Simulation summary

Task: estimate the PET-OMAD-S (machine-learned potential) result for trigonal Ag$_3$ZnAl$_6$ [P-3m1] (remark: doubtful: the cell is unstable against strain in DFT).
Answer: isotropic shear modulus μ (Hill approximation) 26.18 GPa, polycrystalline Young's modulus (Hill) 71.98 GPa, C$_{11}$ 131.4 GPa, C$_{12}$ 73.66 GPa, C$_{13}$ 71.90 GPa and C$_{33}$ 167.6 GPa

Q: What does r2SCAN meta-GGA give for a neutral Te-on-W antisite (site 1 of 4) in rhombohedral TaW$_4$S$_9$Te [R3m] (simulation box of 45 atoms)?
A: The mean density of states in a window of roughly ±0.4 eV centred on E$_F$ is 0.199 states/eV per atom.

Q: What does r2SCAN meta-GGA give for an atomically thin sheet of ScI$_3$?
A: The E$_{vac}$ − E$_{VBM}$ is 6.61 eV.

Task: estimate the HSE06 hybrid DFT result for a substitutional As impurity at the Pb site (6-fold site) in tetragonal Pb$_3$O$_4$ [P4$_2$/mbc] (1-in-12 replacement) (remark: doubtful: it includes the strain energy of another functional's geometry).
Answer: energy of substitution -0.52 eV

Task: estimate the DFT (PBEsol) result for the (11-20) surface of Au2SnBi [P-6m2] (6.7 Å film).
Answer: calculated E$_g$ 0.00 eV

Task: estimate the DFT (PBEsol) result for a substitutional Re impurity at the Mn site (next to 12 Ni) in tetragonal Mn$_2$FeCo$_2$Ni$_7$ [P4mm] (1-in-8 replacement).
Answer: mean density of states in a window of roughly ±0.4 eV centred on E$_F$ 1.065 states/eV per atom, spin polarisation near the Fermi level 3.46 %, total spin magnetic moment of the cell 55.69 μ_B and largest single-site spin moment (m$_{max}$) 3.190 μ_B

Task: estimate the DFT (PBEsol) result for a (001)-oriented surface of tetragonal Ta$_2$Pt [I4/mmm] (thickness t = 12.7 Å).
Answer: work function φ 5.13 eV

Task: estimate the PBEsol+U result for a (100)-oriented film of YZrAs (≈8-Å-thick layer, indices in the ordered crystal's lattice basis).
Answer: work function φ 3.57 eV